Relaxed structures from a DFT study of Ti on Ga's site at the threading mixed (a+c) dislocation in GaN (P63mc)

They can include metastable forms and reference structures, such as a clean host or a free molecule. Learned potentials proposed many of the starting structures, and made any amorphous part.

The defect in the dipole's cell (Ga335N336Ti, net moment 1 μB), relaxed in r2SCAN:
672
Lattice="19.2073 -19.3712 2.4399 18.9034 19.3712 -3.2153 0 0 10.3674" pbc="T T T"
N 13.748 12.053 -2.028
N 21.726 9.216 -1.767
N 16.988 11.985 -1.806
N 23.357 11.996 -1.781
N 20.197 11.982 -1.727
N 15.527 14.828 -1.705
N 18.769 14.763 -1.607
N 21.951 14.763 -1.61
Ga 28.049 7.453 -1.525
Ga 13.7 10.146 -1.479
Ga 26.462 10.166 -1.377
N 20.649 17.538 -1.401
N 17.47 17.568 -1.397
Ga 15.309 7.281 -1.349
Ga 26.62 4.724 -1.158
Ga 24.92 7.429 -1.213
Ga 16.919 10.108 -1.228
Ga 23.315 10.16 -1.173
Ga 15.381 12.933 -1.218
Ga 24.956 12.919 -1.177
Ga 18.56 7.345 -1.125
Ga 21.766 7.39 -1.085
Ga 20.135 10.13 -1.125
Ga 18.608 12.894 -1.078
Ga 21.8 12.908 -1.065
Ga 23.505 4.656 -0.961
Ga 20.334 4.613 -0.922
Ga 17.2 15.695 -0.933
Ga 20.395 15.674 -0.901
Ga 28.588 2.096 -0.85
Ga 22.284 1.873 -0.666
Ga 25.434 1.935 -0.748
Ga 19.101 18.452 -0.68
Ga 35.345 0.966 -0.616
Ga 32.202 1.241 -0.642
Ga 19.129 1.826 -0.64
N 32.577 4.784 -0.392
N 7.09 4.652 -0.267
Ga 12.849 0.541 -0.126
Ga 34.17 3.774 -0.126
N 10.364 4.583 -0.094
Ti 29.405 -3.467 0.01
Ga 9.887 0.846 0.04
N 8.873 7.412 -0.044
Ga 3.581 0.925 0.068
Ga 6.742 0.918 0.052
N 10.542 10.235 0.144
N 29.556 4.811 0.237
N 31.329 -4.398 0.27
Ga 16.783 -3.798 0.301
Ga 5.454 3.703 0.274
Ga 8.662 3.671 0.345
N 12.129 7.327 0.255
N 13.736 4.404 0.43
N 27.986 7.478 0.415
Ga 7.219 6.481 0.465
N 13.748 10.161 0.487
Ga 11.934 3.578 0.574
N 15.341 7.272 0.621
N 26.416 10.189 0.567
N 12.205 -4.771 0.72
Ga 31.191 4.098 0.688
Ga 10.435 6.42 0.664
N 24.896 7.425 0.732
N 16.939 10.113 0.736
N 15.416 12.957 0.745
Ga 15.399 -6.588 0.821
N 26.591 4.703 0.783
N 18.575 7.327 0.837
N 20.132 10.134 0.831
N 23.291 10.171 0.776
N 24.911 12.951 0.771
N 10.651 -7.435 0.877
Ga 31.309 -6.293 0.878
N 17.126 4.501 0.929
Ga 29.612 6.614 0.864
N 21.764 7.379 0.868
Ga 12.095 9.207 0.917
N 18.604 12.914 0.88
N 21.773 12.931 0.887
N 33.483 -1.68 1.046
N 20.356 4.583 1.037
N 23.511 4.636 0.989
Ga 13.683 6.288 1.049
Ga 28.028 9.279 1.05
N 17.197 15.728 1.02
N 28.639 2.027 1.101
N 20.364 15.709 1.052
N 7.563 -7.384 1.235
Ga 13.846 -4.06 1.177
N 25.454 1.91 1.208
Ga 15.303 9.157 1.236
Ga 13.744 12.028 1.175
Ga 12.283 -6.583 1.327
N 9.235 -4.664 1.267
N 30.284 -0.522 1.345
N 35.362 1.017 1.344
N 32.238 1.325 1.3
N 16 1.644 1.345
N 19.152 1.783 1.317
N 22.308 1.843 1.29
Ga 26.508 6.542 1.294
Ga 24.891 9.254 1.337
N 19.064 18.494 1.273
Ga 33.163 -3.557 1.382
Ga 28.196 3.854 1.367
Ga 16.965 6.392 1.42
Ga 18.533 9.191 1.432
Ga 16.975 11.967 1.414
Ga 10.701 -9.238 1.489
N 6.178 -4.604 1.506
N 27.263 -0.76 1.489
Ga 23.375 6.488 1.507
Ga 21.733 9.226 1.464
Ga 20.188 11.973 1.501
Ga 23.361 11.994 1.453
Ga 15.543 14.789 1.513
N 11.204 -1.982 1.562
N 21.048 -0.958 1.625
N 24.187 -0.906 1.564
Ga 15.587 3.517 1.58
Ga 25.124 3.759 1.646
Ga 20.198 6.449 1.55
Ga 18.758 14.743 1.615
Ga 21.937 14.748 1.62
N 29.005 -3.385 1.727
N 8.067 -1.845 1.691
N 14.755 -1.362 1.695
N 17.883 -1.053 1.704
Ga 18.803 3.653 1.735
Ga 21.989 3.705 1.746
Ga 9.176 -6.502 1.778
Ga 10.838 -3.821 1.848
N 4.911 -1.827 1.777
Ga 35.149 -0.863 1.783
N 12.828 0.573 1.803
N 34.145 3.856 1.809
Ga 17.456 17.536 1.829
Ga 20.626 17.517 1.826
N 22.973 -3.704 1.891
N 26.11 -3.657 1.871
Ga 32.091 -0.596 1.872
Ga 27.107 1.098 1.916
N 19.844 -3.747 1.991
N 3.605 0.947 2.023
N 6.766 0.946 2.006
N 9.9 0.888 1.991
Ga 20.786 0.916 2.049
Ga 23.941 0.966 1.993
Ga 30.359 1.498 1.974
N 23.078 -14.72 2.131
N 24.808 -6.459 2.135
Ga 7.781 -3.704 2.141
Ga 17.655 0.834 2.089
Ga 33.848 2.002 2.121
N 19.906 -14.723 2.196
N 23.271 -9.226 2.248
N 21.615 -6.489 2.163
N 16.758 -3.881 2.237
Ga 28.912 -1.535 2.178
Ga 14.65 0.581 2.244
N 5.479 3.727 2.232
N 21.635 -11.981 2.268
N 24.836 -11.961 2.256
N 20.094 -9.251 2.346
N 26.496 -9.188 2.317
N 28.06 -6.385 2.286
Ga 4.654 -3.687 2.272
Ga 22.675 -1.832 2.332
Ga 25.818 -1.767 2.278
N 8.692 3.706 2.308
N 16.786 -14.664 2.381
N 18.479 -11.973 2.426
N 18.47 -6.54 2.354
Ga 19.53 -1.881 2.412
Ga 12.878 -1.398 2.403
Ga 9.712 -0.998 2.39
N 7.243 6.499 2.425
Ga 19.62 -18.45 2.545
Ga 16.379 -2.035 2.52
Ga 3.364 -0.919 2.51
Ga 6.533 -0.925 2.464
N 11.965 3.602 2.531
N 31.066 3.759 2.499
N 16.941 -9.259 2.607
Ga 24.588 -4.58 2.604
N 10.47 6.435 2.63
Ga 21.484 -15.681 2.733
N 15.342 -11.937 2.742
Ga 21.454 -4.623 2.655
Ga 27.754 -4.49 2.656
Ga 11.565 1.704 2.722
Ga 2.054 1.849 2.749
Ga 8.391 1.824 2.737
Ga 5.222 1.857 2.725
Ga 18.342 -15.68 2.842
Ga 23.231 -7.371 2.819
N 15.341 -6.56 2.759
Ga 18.371 -4.686 2.838
N 29.552 6.544 2.801
Ga 20.067 -12.92 2.94
Ga 23.23 -12.902 2.856
Ga 21.699 -10.154 2.929
Ga 24.881 -10.117 2.908
Ga 20.084 -7.413 2.932
Ga 26.444 -7.315 2.878
N 31.407 -6.269 2.854
Ga 32.675 4.677 2.856
N 12.131 9.193 2.89
N 13.793 -9.24 3
N 13.726 -3.775 2.995
Ga 7.107 4.623 2.954
N 13.741 6.293 3.027
N 27.98 9.247 2.99
Ga 18.554 -10.167 3.108
Ga 28.097 -10.093 3.055
Ga 10.365 4.536 3.118
N 13.807 11.974 3.145
Ga 16.943 -12.892 3.171
N 12.212 -11.893 3.185
Ga 16.968 -7.443 3.221
Ga 29.72 -7.235 3.196
N 26.454 6.495 3.237
Ga 8.859 7.392 3.171
N 15.348 9.135 3.206
N 12.22 -6.525 3.266
Ga 15.313 -4.723 3.317
N 33.211 -3.534 3.328
N 28.098 3.754 3.306
N 24.865 9.236 3.283
Ga 10.505 10.209 3.346
Ga 15.418 -10.146 3.437
N 10.645 -9.204 3.43
N 16.995 6.367 3.385
N 18.552 9.183 3.392
N 21.73 9.214 3.417
N 17.01 11.97 3.379
N 23.361 11.995 3.402
N 15.538 3.52 3.523
Ga 29.701 4.748 3.485
N 20.191 6.424 3.507
N 23.344 6.455 3.457
Ga 12.086 7.295 3.463
N 20.207 11.977 3.457
N 15.64 14.813 3.476
Ga 13.839 -12.802 3.582
N 25.063 3.7 3.592
N 18.806 14.759 3.574
N 21.964 14.762 3.572
Ga 13.844 -7.446 3.661
N 9.115 -6.459 3.721
N 35.126 -0.821 3.735
N 18.767 3.619 3.693
N 21.943 3.661 3.7
Ga 13.765 4.415 3.662
Ga 28.049 7.452 3.659
Ga 13.725 10.108 3.696
Ga 31.564 -4.47 3.841
N 10.741 -3.735 3.783
N 32.089 -0.593 3.806
Ga 15.317 7.267 3.834
Ga 26.463 10.165 3.807
N 20.656 17.538 3.783
N 17.484 17.567 3.789
Ga 12.273 -10.106 3.858
N 23.883 0.911 3.949
N 27.056 1.018 3.875
N 30.287 1.351 3.908
Ga 15.405 12.924 3.949
Ga 12.355 -4.726 3.966
N 17.608 0.791 4.039
N 20.735 0.865 4.002
Ga 26.62 4.723 4.027
Ga 24.921 7.428 3.971
Ga 16.927 10.098 3.954
Ga 23.317 10.159 4.01
Ga 24.959 12.918 4.006
Ga 10.718 -7.415 4.122
N 7.715 -3.653 4.086
N 28.895 -1.673 4.114
N 33.844 2.079 4.071
Ga 17.088 4.547 4.144
Ga 18.563 7.341 4.059
Ga 21.767 7.388 4.099
Ga 20.139 10.127 4.058
Ga 18.619 12.892 4.102
Ga 21.805 12.907 4.117
N 4.604 -3.646 4.222
N 25.778 -1.829 4.234
N 14.612 0.551 4.177
Ga 23.506 4.656 4.223
Ga 17.244 15.688 4.245
N 22.626 -1.886 4.286
Ga 33.483 -1.738 4.272
N 12.823 -1.323 4.338
N 9.653 -0.945 4.349
Ga 28.586 2.094 4.337
Ga 20.335 4.612 4.262
Ga 20.412 15.673 4.282
N 19.479 -1.938 4.366
N 6.476 -0.877 4.419
Ga 25.431 1.937 4.44
N 19.641 -18.422 4.501
Ga 7.59 -7.384 4.477
Ga 9.266 -4.689 4.512
N 16.376 -2.115 4.469
N 3.316 -0.877 4.464
Ga 19.129 1.825 4.544
Ga 22.282 1.873 4.518
Ga 19.107 18.453 4.503
N 21.405 -4.668 4.605
N 24.573 -4.62 4.561
N 27.78 -4.549 4.599
Ga 30.295 -0.52 4.607
Ga 35.344 0.969 4.569
Ga 32.201 1.246 4.552
Ga 15.979 1.717 4.568
N 21.502 -15.659 4.687
Ga 6.173 -4.62 4.742
Ga 27.287 -0.761 4.739
N 11.503 1.79 4.679
N 2.008 1.891 4.702
N 5.179 1.898 4.68
N 8.352 1.874 4.693
N 18.348 -15.648 4.791
N 23.241 -12.886 4.81
N 23.212 -7.388 4.773
N 26.455 -7.335 4.841
N 18.293 -4.746 4.781
Ga 11.152 -2.07 4.797
Ga 24.175 -0.874 4.796
N 32.57 4.779 4.792
N 20.061 -12.904 4.889
N 21.685 -10.152 4.88
N 24.889 -10.115 4.866
N 20.038 -7.435 4.879
Ga 8.037 -1.879 4.918
Ga 14.728 -1.282 4.934
Ga 17.866 -0.993 4.927
Ga 21.029 -0.92 4.855
N 7.089 4.65 4.916
N 28.124 -10.097 5.021
Ga 4.885 -1.849 5.005
N 16.914 -12.869 5.113
N 18.519 -10.167 5.053
Ga 22.963 -3.671 5.125
Ga 26.128 -3.613 5.115
Ga 29.316 -3.444 5.078
Ga 12.849 0.54 5.058
Ga 34.169 3.776 5.058
N 10.364 4.581 5.09
N 8.872 7.407 5.139
N 16.898 -7.476 5.164
N 29.765 -7.26 5.174
Ga 19.836 -3.709 5.226
Ga 9.887 0.846 5.223
Ga 6.742 0.918 5.236
Ga 18.099 -17.511 5.256
N 15.194 -4.816 5.254
Ga 3.58 0.924 5.252
N 10.541 10.216 5.322
Ga 19.958 -14.758 5.43
Ga 23.113 -14.747 5.361
N 15.361 -10.165 5.378
Ga 21.615 -6.462 5.394
Ga 24.794 -6.424 5.357
N 29.556 4.805 5.423
N 12.13 7.319 5.438
N 13.768 -12.849 5.522
Ga 21.665 -11.99 5.501
Ga 24.845 -11.969 5.482
Ga 23.277 -9.213 5.478
Ga 26.481 -9.179 5.541
Ga 28.036 -6.355 5.501
Ga 16.781 -3.799 5.485
Ga 5.453 3.703 5.458
Ga 8.662 3.67 5.529
Ga 16.86 -14.715 5.622
Ga 20.12 -9.241 5.583
N 13.768 -7.482 5.6
Ga 18.491 -6.512 5.595
N 13.737 4.399 5.614
Ga 7.218 6.479 5.648
N 27.986 7.476 5.598
Ga 18.529 -11.991 5.665
N 31.836 -4.593 5.698
N 13.76 10.127 5.673
N 12.21 -10.137 5.797
Ga 16.987 -9.271 5.849
Ga 11.934 3.576 5.758
Ga 10.434 6.416 5.848
N 15.346 7.261 5.807
N 26.416 10.188 5.751
N 12.205 -4.771 5.903
Ga 31.189 4.084 5.881
N 24.897 7.424 5.916
N 16.942 10.105 5.92
N 15.417 12.942 5.926
Ga 15.406 -11.978 5.984
Ga 15.399 -6.589 6.005
N 26.593 4.699 5.968
Ga 29.612 6.61 6.047
N 18.577 7.324 6.021
N 20.134 10.132 6.015
N 23.292 10.17 5.96
N 24.911 12.951 5.955
N 10.651 -7.436 6.06
Ga 31.401 -6.383 6.086
N 17.128 4.498 6.114
N 21.766 7.378 6.052
Ga 12.093 9.196 6.1
N 18.607 12.912 6.063
N 21.774 12.931 6.071
Ga 13.85 -9.271 6.244
N 33.507 -1.698 6.234
N 20.358 4.581 6.221
N 23.514 4.633 6.173
Ga 13.683 6.283 6.233
Ga 28.028 9.277 6.233
N 17.216 15.724 6.209
N 20.37 15.708 6.237
N 28.638 2.02 6.286
Ga 12.28 -11.934 6.429
N 7.565 -7.385 6.419
Ga 13.846 -4.06 6.361
N 25.463 1.899 6.396
Ga 15.311 9.14 6.425
Ga 13.774 11.964 6.373
Ga 12.283 -6.583 6.51
N 9.237 -4.664 6.451
Ga 33.259 -3.601 6.546
N 30.284 -0.52 6.532
N 35.366 1.016 6.529
N 32.242 1.316 6.491
N 16 1.643 6.529
N 19.154 1.782 6.502
N 22.311 1.841 6.475
Ga 26.508 6.54 6.477
Ga 24.892 9.253 6.521
N 19.067 18.494 6.457
Ga 28.195 3.847 6.553
Ga 16.968 6.387 6.605
Ga 18.536 9.188 6.616
Ga 21.735 9.224 6.648
Ga 16.982 11.96 6.595
Ga 23.362 11.993 6.637
Ga 10.702 -9.239 6.673
N 6.182 -4.605 6.689
N 11.204 -1.982 6.746
N 24.198 -0.91 6.75
N 27.303 -0.797 6.682
Ga 20.2 6.447 6.734
Ga 23.377 6.486 6.691
Ga 20.19 11.971 6.684
Ga 15.588 14.773 6.698
N 21.052 -0.96 6.81
Ga 15.586 3.516 6.763
Ga 25.128 3.751 6.83
Ga 18.77 14.739 6.801
Ga 21.941 14.747 6.804
N 8.069 -1.845 6.875
N 14.756 -1.362 6.879
N 17.885 -1.054 6.888
Ga 18.805 3.651 6.919
Ga 21.991 3.703 6.93
Ga 9.177 -6.502 6.961
Ga 10.839 -3.82 7.032
N 29.284 -3.455 6.995
N 4.914 -1.827 6.96
Ga 35.156 -0.868 6.961
Ga 32.099 -0.623 7.041
N 12.829 0.573 6.987
N 34.146 3.856 6.993
Ga 17.46 17.536 7.013
Ga 20.628 17.517 7.011
N 22.986 -3.706 7.079
N 26.15 -3.659 7.07
Ga 27.122 1.07 7.098
Ga 30.348 1.45 7.145
N 18.054 -17.461 7.21
N 19.849 -3.748 7.176
N 3.607 0.948 7.207
N 6.767 0.946 7.19
N 9.901 0.889 7.175
Ga 20.789 0.914 7.233
Ga 23.946 0.962 7.177
N 23.078 -14.72 7.315
N 21.616 -6.489 7.346
N 24.81 -6.459 7.316
Ga 7.784 -3.704 7.324
Ga 17.657 0.833 7.273
Ga 33.849 2 7.304
N 19.906 -14.722 7.379
N 24.836 -11.961 7.44
N 23.272 -9.225 7.432
N 16.759 -3.881 7.421
Ga 28.971 -1.635 7.361
Ga 14.65 0.58 7.428
N 5.479 3.727 7.416
N 21.635 -11.98 7.451
N 20.094 -9.25 7.53
N 26.496 -9.188 7.503
N 18.47 -6.541 7.538
N 28.069 -6.391 7.472
Ga 4.661 -3.687 7.456
Ga 22.684 -1.834 7.516
Ga 25.837 -1.774 7.462
N 8.693 3.707 7.492
N 16.786 -14.663 7.565
N 18.478 -11.973 7.61
Ga 19.533 -1.882 7.596
Ga 12.878 -1.397 7.586
Ga 9.713 -0.998 7.574
Ga 6.535 -0.924 7.647
N 7.242 6.498 7.609
Ga 19.62 -18.45 7.728
Ga 16.38 -2.035 7.703
Ga 3.368 -0.918 7.694
N 11.965 3.604 7.715
N 31.072 3.768 7.693
N 16.94 -9.26 7.791
Ga 21.462 -4.623 7.838
Ga 24.617 -4.579 7.786
Ga 27.882 -4.456 7.783
N 10.47 6.439 7.814
Ga 21.484 -15.681 7.917
N 15.34 -11.939 7.926
N 15.341 -6.561 7.943
Ga 11.566 1.705 7.906
Ga 8.392 1.825 7.921
Ga 2.056 1.85 7.932
Ga 5.223 1.858 7.909
Ga 18.342 -15.679 8.026
Ga 23.23 -12.902 8.039
Ga 23.234 -7.369 8.001
Ga 18.374 -4.686 8.021
Ga 32.679 4.683 8.039
N 29.551 6.547 7.984
Ga 20.067 -12.92 8.124
Ga 21.7 -10.153 8.112
Ga 24.881 -10.116 8.09
Ga 20.085 -7.413 8.115
Ga 26.448 -7.306 8.053
N 31.423 -6.394 8.054
Ga 7.108 4.624 8.138
N 12.126 9.203 8.073
Ga 28.093 -10.102 8.236
N 13.793 -9.24 8.184
N 13.727 -3.775 8.179
N 13.74 6.299 8.211
N 27.979 9.248 8.174
Ga 18.555 -10.167 8.292
Ga 10.365 4.538 8.302
Ga 16.942 -12.891 8.355
N 12.211 -11.894 8.369
Ga 16.968 -7.443 8.405
Ga 29.69 -7.272 8.379
N 12.22 -6.525 8.45
N 26.453 6.496 8.42
Ga 8.857 7.392 8.355
N 15.328 9.162 8.394
Ga 15.314 -4.723 8.501
N 33.27 -3.556 8.513
N 28.099 3.754 8.492
N 24.863 9.237 8.467
Ga 10.498 10.207 8.538
Ga 15.418 -10.147 8.62
N 10.645 -9.204 8.614
N 16.989 6.376 8.569
N 23.343 6.455 8.641
Ga 12.086 7.301 8.648
N 18.545 9.19 8.576
N 15.537 3.522 8.706
Ga 29.702 4.751 8.666
N 20.189 6.427 8.691
Ga 13.836 -12.805 8.765
Ga 13.844 -7.446 8.844
Ga 31.746 -4.649 8.8
N 25.064 3.699 8.776
Ga 13.765 4.419 8.846
N 9.116 -6.459 8.904
N 35.127 -0.827 8.917
N 18.766 3.622 8.877
N 21.943 3.661 8.884
Ga 12.273 -10.107 9.042
N 10.742 -3.735 8.966
N 32.088 -0.608 8.981
Ga 12.355 -4.726 9.149
N 23.886 0.909 9.133
N 27.062 1.013 9.057
N 30.286 1.344 9.085
N 17.609 0.791 9.223
N 20.736 0.865 9.186
Ga 10.718 -7.415 9.305
N 7.716 -3.653 9.27
N 28.915 -1.717 9.348
N 33.845 2.077 9.254
Ga 17.085 4.552 9.327
N 4.606 -3.646 9.406
N 25.791 -1.833 9.419
N 14.612 0.552 9.361
N 19.482 -1.938 9.55
N 22.632 -1.887 9.47
Ga 33.488 -1.741 9.457
N 12.823 -1.323 9.522
N 9.653 -0.945 9.533
N 3.317 -0.876 9.648
N 6.477 -0.876 9.603
N 19.644 -18.42 9.684
Ga 7.591 -7.384 9.66
Ga 9.266 -4.689 9.695
N 24.594 -4.62 9.743
N 16.377 -2.115 9.653
N 21.412 -4.667 9.789
N 27.88 -4.536 9.793
Ga 30.296 -0.51 9.786
Ga 15.98 1.718 9.751
N 21.503 -15.658 9.87
Ga 6.175 -4.62 9.926
Ga 27.297 -0.759 9.916
N 11.503 1.791 9.863
N 2.009 1.891 9.886
N 5.179 1.898 9.864
N 8.353 1.875 9.877
N 18.349 -15.648 9.975
N 23.241 -12.886 9.994
N 24.888 -10.113 10.049
N 23.213 -7.387 9.957
N 26.45 -7.33 10.021
N 18.296 -4.745 9.965
Ga 11.152 -2.07 9.98
Ga 21.032 -0.921 10.037
Ga 24.182 -0.877 9.979
N 20.061 -12.904 10.073
N 21.686 -10.151 10.063
N 20.039 -7.434 10.062
Ga 8.037 -1.878 10.102
Ga 14.729 -1.282 10.117
Ga 17.867 -0.993 10.111
N 18.519 -10.167 10.237
N 28.121 -10.099 10.204
Ga 4.886 -1.849 10.189
N 16.914 -12.868 10.297
N 16.899 -7.475 10.347
Ga 22.973 -3.671 10.305
Ga 26.154 -3.616 10.286
Ga 18.101 -17.511 10.439
N 29.734 -7.275 10.354
N 15.195 -4.815 10.437
Ga 19.84 -3.709 10.409
Ga 23.113 -14.746 10.544
Ga 24.792 -6.423 10.544
Ga 19.958 -14.757 10.614
N 15.362 -10.163 10.561
Ga 21.616 -6.461 10.578
N 13.771 -12.844 10.705
Ga 21.665 -11.99 10.684
Ga 24.845 -11.969 10.665
Ga 23.277 -9.212 10.662
Ga 26.479 -9.18 10.722
Ga 28.027 -6.379 10.695
Ga 16.86 -14.715 10.805
Ga 18.53 -11.991 10.849
Ga 20.12 -9.241 10.767
N 13.768 -7.481 10.784
Ga 18.492 -6.511 10.778
N 12.21 -10.136 10.98
Ga 16.988 -9.27 11.033
Ga 15.407 -11.975 11.167
Ga 13.85 -9.271 11.428
Ga 12.28 -11.933 11.612
N 18.054 -17.462 12.394
